First-principles data

With MACE-MPA-0 (machine-learned potential), we obtain for AuTiB (P-3m1) a bulk modulus of 79 GPa.
With r2SCAN+D3(BJ), we obtain for oxygen (C2/m) (at 4.5 GPa) a volume of 9.7 Å³ per atom.